Calculated properties

Crystal & Space group & Case & Functional & Computed band gap [eV] & experimental value \\
\hline
Cu2MnZn & P4/mmm & - & HSE06 hybrid DFT & 0.0 & - \\
AgSbTe2 (silver antimony telluride) & Cmmm & - & AM05 & 0.0 & AgSbTe2 (Fm-3m): band gap 0.01 eV (very narrow gap, indirect) \\
HfS8SnV2 & P2/m & constrained to the TiV2SnS8 lattice & PBEsol+DMFT & 0.0 & - \\
D019 Fe3Ge & P6_3/mmc & (0001) in-plane biaxial strain of -2.4% & PBEsol+DMFT & 0.0 & - \\
La2ScTe & R-3m & - & HSE06 hybrid DFT & 0.0 & - \\
Sn2Ge2Si3 & R3m & +1.6% biaxial strain in the (0001) plane, other dimensions held & BEEF-vdW & 0.0 & - \\
Ca4SeSr2Te5 & C2/m & - & HSE06 hybrid DFT & 2.4 & - \\
VSn3Se8 & P-3m1 & - & rMGGAC & 0.0 & - \\